Simulation summary

Crystal  Space group  Case  Functional  Remark  Mean electron mass [m_e]
hexagonal Mo3WTe8  P-6m2, no. 187  -  r2SCAN+rVV10  -  0.54
orthorhombic CdAu4Cs2S4  Ibam, no. 72  -  vdW-DF-cx  -  0.35
orthorhombic ZnCd2SeTe2  Imm2, no. 44  under biaxial strain of +3% in the (100) plane, other dimensions fixed  DFT-r2SCAN  -  0.08
orthorhombic AlB3N4  Pmm2, no. 25  external pressure of 2 GPa  GFN1-xTB (tight binding)  -  1.18
monoclinic Ge4SSe3  Pm, no. 6  (001) plane strained biaxially by -2%  DFT (LDA)  -  0.21
trigonal Mo2W2Se3Te5  P3m1, no. 156  under uniaxial strain of +1% in the [0001] direction  optB88-vdW  -  0.47
trigonal Al3PAsSb  P3m1, no. 156  -  PBE+D3  -  0.35
cubic ZrO2  Fm-3m  -  DFT-r2SCAN  -  0.85
trigonal Al5YN6  P3m1, no. 156  under biaxial strain of +4.5% in the (11-20) plane, other dimensions fixed  DFT-PBE  -  0.28
trigonal ZnCdTe2  P3m1, no. 156  (0001) plane strained biaxially by +1.5%  mBJ  -  0.16
SnPtS4  P-3m1  -  r2SCAN+rVV10  -  0.45
orthorhombic TiZrPb2O6  Pmm2, no. 25  (001) plane strained biaxially by -0.75%  SCAN  doubtful  1.14